Relaxed structures from a DFT study of interstitial O near the interface of amorphous Al2O3 on amorphous InGaZnO4

They can include metastable forms and reference structures, such as a clean host or a free molecule. Learned potentials proposed many of the starting structures, and made any amorphous part.

A periodic cell (Al52Ga20In20O159Zn20, charge +1, net moment 1 μB), relaxed in HSE06:
271
Lattice="11 0 0 0 11 0 0 0 25.6374" pbc="T T T"
O 0.267 9.928 0.206
Ga 8.325 3.746 0.291
In 2.543 3.906 0.469
Zn 7.02 0.299 0.697
Zn 3.558 0.548 0.671
O 5.678 7.113 0.659
In 9.403 9.092 1.019
Ga 5.63 5.11 1.102
O 9 5.302 1.088
In 10.941 6.137 1.142
In 3.454 7.476 1.094
O 1.342 7.738 1.133
O 5.776 3.152 1.16
O 3.801 5.376 1.24
O 6.605 7.921 1.477
O 9.059 2.654 1.609
Zn 10.964 2.889 1.634
O 3.311 9.823 1.584
O 0.366 0.954 1.719
O 3.039 2.2 1.656
Zn 1.433 9.715 1.813
O 0.905 4.47 2.189
O 5.82 0.271 2.32
O 9.663 7.553 2.487
O 8.752 10.576 2.455
Ga 5.753 2.085 2.588
O 6.326 5.468 2.841
Zn 8.429 5.836 2.905
O 4.221 7.681 3.039
Ga 10.317 0.302 3.067
Ga 2.801 2.027 3.45
Zn 8.81 2.869 3.509
O 0.376 9.747 3.479
In 4.23 9.875 3.453
O 1.051 6.714 3.716
O 7.122 2.067 3.816
O 4.561 2.666 3.898
Ga 10.742 7.987 3.92
Zn 4.957 4.688 4.033
Ga 1.31 4.869 3.975
O 2.886 0.357 4.144
In 6.035 7.357 4.08
In 7.322 10.909 4.104
O 9.29 4.55 4.247
Zn 2.867 7.102 4.303
O 1.6 3.004 4.393
O 5.96 9.392 4.447
O 10.078 1.462 4.473
O 3.169 5.17 4.59
O 7.879 6.898 4.889
Zn 1.579 10.187 5.016
O 2.943 8.839 5.106
Ga 5.665 2.408 5.507
O 6.136 4.207 5.549
O 8.7 10.082 5.461
Zn 0.097 2.987 5.701
O 10.588 8.143 5.715
O 6.56 0.899 5.935
O 0.817 4.927 5.9
In 8.207 5.023 5.912
O 5.08 6.84 6.005
In 9.741 0.542 6.439
In 2.75 4.072 6.407
In 8.589 8.227 6.471
O 4.102 2.352 6.6
Zn 0.237 6.576 6.694
O 0.81 10.773 6.715
In 3.957 8.327 6.847
Zn 2.699 0.967 7.102
O 9.729 2.592 7.058
O 1.475 2.592 7.257
Zn 5.609 5.409 7.311
O 9.328 6.34 7.325
O 4.156 10.416 7.258
O 1.709 7.713 7.567
In 6.36 10.821 7.638
O 7.423 4.428 7.753
O 7.033 8.814 7.755
Ga 0.819 9.325 7.887
O 3.979 4.528 8.034
O 8.424 0.424 8.111
In 8.059 2.555 8.468
Ga 4.394 2.722 8.555
O 6.061 1.896 8.662
O 10.145 9.101 8.66
In 0.199 3.04 8.857
Zn 8.497 5.537 8.976
O 4.199 8.322 8.957
O 3.325 1.169 9.097
Ga 3.877 10.224 9.136
O 5.937 6.124 9.223
O 1.983 9.786 9.324
Zn 2.281 7.627 9.495
O 10.967 1.125 9.613
In 6.299 8.152 9.601
O 9.369 3.79 9.667
O 5.687 10.358 9.749
In 9.383 10.899 9.913
Zn 1.68 0.525 10.139
Ga 9.998 7.924 10.135
O 1.551 3.934 10.16
O 8.334 7.079 10.208
Ga 4.706 5.3 10.291
O 4.462 3.452 10.372
O 0.516 6.971 10.369
Zn 6.112 1.186 10.534
O 8.063 1.423 10.569
O 3.227 6.449 10.723
Ga 2.843 3.049 11.232
O 9.758 9.389 11.304
In 1.372 5.505 11.605
O 2.234 1.406 11.729
In 9.014 2.836 11.7
O 3.381 9.338 11.87
O 5.449 5.926 11.969
Zn 7.541 6.3 11.951
Ga 4.253 7.525 11.965
O 5.904 8.491 11.955
O 5.251 1.202 12.232
O 10.858 3.345 12.405
O 8.154 4.568 12.429
Zn 4.974 10.323 12.438
O 2.833 4.289 12.568
O 10.208 1.178 12.824
Ga 1.053 1.232 13.106
Ga 9.793 8.907 13.081
O 8.292 7.757 13.204
Ga 2.279 9.055 13.344
Zn 4.403 4.918 13.426
O 0.54 8.198 13.38
O 0.417 5.513 13.492
O 3.276 7.287 13.479
Ga 5.943 2.02 13.684
O 7.804 2.167 13.699
Ga 6.688 8.438 13.772
O 1.533 10.685 13.945
O 5.899 3.825 14.006
Al 7.763 4.059 14.073
O 6.241 10.184 14.088
Al 0.07 3.913 14.17
O 1.105 2.494 14.374
Al 0.597 6.865 14.57
O 9.525 9.953 14.551
In 9.308 1.091 14.82
O 9.419 3.728 14.89
O 7.489 5.566 15.055
O 3.111 9.171 15.101
O 5.769 7.595 15.228
Al 3.637 7.458 15.317
O 5.346 1.454 15.38
O 4.161 5.677 15.361
O 1.957 6.687 15.624
O 10.19 7.194 15.555
Al 1.973 10.387 15.7
Al 6.189 10.924 15.69
O 3.106 3.386 15.879
Al 5.858 5.692 15.85
O 0.678 4.26 16.018
Al 9.861 8.949 15.988
Al 1.448 2.5 16.124
Al 2.478 5.023 16.092
Al 8.635 6.48 16.095
O 7.835 0.319 16.219
O 2.266 0.966 16.329
Al 4.63 2.751 16.441
O 8.229 8.258 16.367
O 0.466 9.631 16.391
O 10.553 1.863 16.472
Al 9.808 3.538 16.71
O 5.777 4.098 16.795
O 5.538 9.733 16.805
Al 6.553 8.226 16.94
O 8.945 5.122 17.217
O 8.092 2.787 17.28
O 3.937 7.629 17.284
O 6.704 6.399 17.364
Al 7.302 4.303 17.658
O 2.733 10.118 17.681
Al 7.919 1.127 17.797
O 4.314 1.91 17.941
O 2.497 5.212 17.855
Al 4.198 9.27 17.856
O 1.556 2.579 18.063
Al 0.978 9.558 18.11
Al 2.647 1.025 18.16
Al 2.741 6.858 18.369
O 10.344 3.502 18.514
O 1.38 7.921 18.57
O 10.224 9.086 18.633
O 6.501 0.522 18.653
Al 10.913 1.777 18.669
Al 1.169 4.295 18.687
O 6.755 8.491 18.721
O 0.908 0.2 18.835
O 9.354 0.797 18.761
O 0.131 5.731 18.942
Al 9.47 5.042 19.244
Al 7.221 6.782 19.168
O 8.957 6.825 19.338
Al 10.71 7.43 19.314
O 7.474 4.744 19.357
Al 5.13 1.503 19.483
O 4.563 9.327 19.64
Al 9.499 10.299 19.686
Al 6.393 9.96 19.804
O 3.346 0.867 19.893
O 3.475 6.732 19.967
O 1.916 4.231 20.363
O 5.965 6.393 20.368
O 0.486 1.913 20.451
O 5.982 2.807 20.468
O 8.003 10.174 20.516
Al 1.014 0.192 20.729
Al 6.155 4.632 20.83
Al 4.859 7.763 20.765
O 5.573 0.348 20.877
O 2.097 9.735 20.866
O 9.767 4.701 20.97
O 0.118 7.47 21.035
Al 3.781 10.463 20.96
Al 2.961 5.478 21.089
O 10.468 10.398 21.1
Al 1.327 2.99 21.496
O 6.211 8.789 21.475
O 4.393 4.595 21.669
Al 6.594 1.659 21.826
Al 0.061 5.776 21.834
Al 1.683 8.161 21.801
O 3.649 8.207 22.054
Al 7.61 9.623 22.146
O 8.251 2.361 22.248
O 1.832 6.277 22.174
Al 8.853 4.214 22.412
O 7.176 4.889 22.356
O 1.044 0.468 22.532
O 2.724 2.448 22.503
O 0.471 3.985 22.641
O 3.901 10.906 22.776
Al 4.157 3.377 22.931
Al 10.631 10.248 22.875
O 6.995 0.113 22.997
O 9.084 9.063 22.96
O 5.616 2.403 23.13
O 9.778 5.935 23.104
Al 2.508 0.846 23.311
O 0.788 8.869 23.279
O 5.014 6.412 23.742
Al 4.182 7.907 23.694
Al 6.589 5.787 23.792
Al 9.278 7.468 23.766
Al 5.381 10.799 23.766
Al 8.7 1.719 23.851
O 10.022 0.561 24.149
O 9.322 3.544 24.196
Al 0.1 3.945 24.324
O 7.591 7.194 24.277
O 5.399 9.11 24.338
O 4.061 3.456 24.693
O 2.83 8.055 24.792
O 2.152 0.56 24.967
Al 5.707 2.598 25.006
Al 1.033 8.409 25.011
O 5.207 0.8 25.226
O 7.51 1.979 25.165
O 6.704 4.604 25.155
O 0.998 5.143 25.219
O 10.279 7.665 25.214
O 0.584 2.592 25.347
Al 6.695 8.353 25.317
Al 0.438 0.758 25.476
O 7.785 9.714 25.566

A periodic cell (Al52Ga20In20O158Zn20), relaxed in r2SCAN:
270
Lattice="11 0 0 0 11 0 0 0 25.6374" pbc="T T T"
O 0.256 9.895 0.219
Ga 8.298 3.68 0.262
O 7.54 9.452 0.283
In 2.526 3.912 0.449
O 5.55 7.138 0.4
Zn 3.518 0.529 0.647
Zn 6.857 0.222 0.657
Ga 5.642 5.277 0.983
O 8.873 5.298 1.019
O 5.855 3.235 1.146
In 10.885 6.11 1.105
In 3.496 7.471 1.089
O 1.346 7.696 1.097
In 9.408 9.075 1.056
O 3.793 5.344 1.286
O 3.066 2.195 1.622
O 9.095 2.635 1.586
O 3.322 9.799 1.562
O 0.39 0.933 1.733
Zn 10.995 2.864 1.656
Zn 1.447 9.642 1.82
O 0.873 4.492 2.172
O 5.791 0.26 2.354
Ga 5.782 2.107 2.542
O 9.673 7.483 2.491
O 8.806 10.537 2.51
O 6.356 5.577 2.754
Zn 8.434 5.761 2.903
Ga 10.38 0.265 3.111
O 4.277 7.701 3.055
Ga 2.818 2.019 3.425
Zn 8.858 2.839 3.488
O 0.434 9.702 3.506
In 4.249 9.881 3.457
O 1.151 6.759 3.723
O 7.159 2.061 3.761
O 4.581 2.671 3.857
Zn 4.972 4.689 3.915
Ga 1.346 4.903 3.949
Ga 10.761 7.941 3.934
O 2.877 0.348 4.132
In 6.06 7.307 4.139
In 7.349 10.921 4.138
O 9.325 4.53 4.222
O 1.609 3.022 4.327
Zn 2.945 7.125 4.434
O 10.109 1.455 4.484
O 5.975 9.373 4.526
O 3.21 5.178 4.562
O 7.934 6.891 4.877
Zn 1.642 10.128 5.076
O 3.082 8.859 5.211
O 6.176 4.231 5.445
Ga 5.68 2.441 5.485
O 8.724 10.097 5.502
Zn 0.108 2.982 5.646
O 10.574 8.108 5.714
O 6.594 0.944 5.931
O 0.813 4.929 5.867
In 8.235 4.995 5.912
O 5.125 6.77 5.989
In 2.763 4.092 6.395
In 9.789 0.552 6.492
In 8.582 8.242 6.499
O 4.127 2.379 6.581
Zn 0.198 6.541 6.737
O 0.825 10.742 6.731
In 4.485 8.528 6.783
O 9.719 2.635 7.021
Zn 2.706 0.984 7.114
O 1.471 2.563 7.172
Zn 5.633 5.397 7.337
O 9.278 6.344 7.343
O 4.216 10.547 7.292
O 1.546 7.638 7.64
O 6.823 8.81 7.636
O 7.387 4.422 7.743
In 6.385 10.94 7.706
Ga 0.802 9.295 7.93
O 3.993 4.551 8.023
O 8.443 0.428 8.15
In 8.094 2.582 8.504
Ga 4.399 2.751 8.556
O 6.077 1.928 8.67
O 10.085 9.116 8.668
In 0.235 3.087 8.817
O 4.213 8.353 8.902
Zn 8.435 5.559 9.001
O 3.316 1.217 9.116
O 5.958 6.135 9.233
Ga 3.859 10.236 9.17
O 1.977 9.814 9.326
Zn 2.325 7.494 9.399
O 10.952 1.159 9.567
O 9.403 3.858 9.62
In 6.291 8.183 9.656
O 5.689 10.406 9.795
O 1.714 3.942 9.977
In 9.385 10.93 10.001
Zn 1.653 0.539 10.146
O 8.298 7.128 10.205
Ga 9.999 7.924 10.151
Ga 4.73 5.31 10.33
O 4.545 3.45 10.373
O 0.491 6.936 10.379
Zn 6.107 1.286 10.574
O 8.067 1.5 10.58
O 3.248 6.46 10.71
Ga 2.878 3.04 11.178
O 9.783 9.384 11.334
In 1.23 5.382 11.584
O 2.183 1.44 11.725
In 9.18 2.846 11.705
O 3.388 9.38 11.846
O 5.902 8.509 11.932
O 5.461 5.95 11.996
Zn 7.541 6.293 11.964
Ga 4.229 7.541 11.964
O 10.965 3.699 12.149
O 5.223 1.245 12.248
O 8.15 4.548 12.39
Zn 4.991 10.351 12.41
O 2.854 4.295 12.496
O 10.149 1.129 12.807
Ga 0.977 1.291 13.102
Ga 9.814 8.928 13.124
O 8.306 7.752 13.204
Ga 2.291 9.119 13.338
Zn 4.352 4.944 13.436
O 0.564 8.26 13.433
O 3.286 7.333 13.501
Ga 5.927 2.068 13.701
O 0.597 5.592 13.657
O 7.787 2.203 13.777
Ga 6.695 8.44 13.758
Al 0.018 3.979 13.902
O 1.541 10.761 13.943
O 5.881 3.875 13.996
O 6.251 10.196 14.045
Al 7.771 4.074 14.05
O 1.037 2.622 14.349
O 9.51 9.925 14.612
Al 0.661 6.963 14.668
In 9.3 1.057 14.802
O 9.492 3.834 14.825
O 7.485 5.58 15.03
O 3.13 9.224 15.097
O 5.749 7.607 15.205
Al 3.668 7.505 15.334
O 5.315 1.456 15.378
O 4.151 5.699 15.366
O 10.216 7.219 15.623
O 2 6.766 15.743
Al 1.974 10.426 15.695
Al 6.177 10.926 15.654
Al 5.852 5.667 15.829
O 3.086 3.417 15.884
Al 1.422 2.536 16.119
Al 8.648 6.48 16.067
Al 9.848 8.96 16.083
O 7.818 0.28 16.21
Al 2.504 5.074 16.162
O 2.26 1.007 16.317
O 10.556 1.868 16.434
O 0.72 4.271 16.394
O 8.195 8.238 16.356
O 0.493 9.63 16.393
Al 4.592 2.736 16.456
Al 9.857 3.568 16.668
O 5.76 4.074 16.777
O 5.53 9.749 16.77
Al 6.512 8.219 16.92
O 8.086 2.755 17.186
O 8.922 5.11 17.182
O 4 7.668 17.325
O 6.662 6.384 17.354
Al 7.305 4.257 17.608
O 2.729 10.142 17.673
Al 7.882 1.115 17.77
O 2.617 5.245 17.933
Al 4.219 9.326 17.87
O 4.284 1.897 17.963
O 1.54 2.535 18.117
Al 1.013 9.537 18.112
Al 2.625 1.024 18.179
O 10.273 3.463 18.517
Al 1.132 4.316 18.501
Al 2.849 6.891 18.459
O 1.424 7.906 18.62
O 10.204 9.044 18.553
O 6.475 0.511 18.656
O 9.319 0.763 18.728
Al 10.875 1.767 18.66
O 6.758 8.5 18.694
O 0.859 0.178 18.832
O 0.086 5.722 18.846
Al 7.202 6.801 19.117
Al 9.445 5.004 19.218
O 7.49 4.654 19.313
O 8.93 6.799 19.328
Al 10.695 7.392 19.265
Al 5.091 1.431 19.504
O 4.568 9.421 19.61
Al 9.462 10.252 19.632
Al 6.348 9.919 19.808
O 3.337 0.81 19.937
O 3.538 6.73 20.097
O 1.817 4.252 20.318
O 6.023 6.326 20.35
O 5.963 2.779 20.427
O 0.389 1.879 20.469
O 7.982 10.126 20.493
Al 0.924 0.174 20.715
Al 6.196 4.567 20.726
O 1.951 9.7 20.783
O 5.649 0.34 20.945
O 9.761 4.684 20.952
O 0.074 7.425 21.003
Al 3.672 10.289 20.966
Al 2.922 5.411 21.074
O 10.391 10.349 21.087
Al 4.957 7.513 21.156
Al 1.253 3.001 21.433
O 6.228 8.756 21.505
O 4.364 4.508 21.638
Al 6.617 1.672 21.746
Al 1.616 8.147 21.746
Al 0.048 5.748 21.818
O 3.58 8.466 21.996
Al 7.617 9.622 22.135
O 8.251 2.337 22.209
O 1.835 6.286 22.17
O 7.167 4.814 22.275
Al 8.855 4.168 22.396
O 0.972 0.403 22.534
O 2.631 2.422 22.465
O 0.439 3.974 22.635
O 3.844 10.948 22.754
Al 4.111 3.269 22.859
Al 10.588 10.203 22.867
O 5.083 6.716 23.033
O 9.053 9.05 23.005
O 7.125 0.139 23.076
O 5.566 2.262 23.104
O 9.764 5.912 23.096
Al 2.431 0.832 23.287
O 0.742 8.817 23.266
Al 6.498 5.807 23.584
Al 4.123 8.101 23.621
Al 5.371 10.977 23.671
Al 8.577 1.568 23.799
Al 9.244 7.429 23.754
O 9.961 0.498 24.18
O 9.282 3.513 24.181
O 7.525 7.164 24.159
O 5.377 9.243 24.231
Al 0.057 3.904 24.315
O 4.021 3.46 24.624
O 2.822 8.033 24.754
O 2.113 0.526 24.953
Al 5.689 2.685 24.996
O 6.519 4.62 24.96
Al 1.019 8.372 24.994
O 5.183 0.842 25.24
O 7.469 1.974 25.162
O 0.957 5.13 25.187
O 10.223 7.647 25.222
Al 6.536 8.263 25.155
O 0.57 2.566 25.345
Al 0.403 0.731 25.487
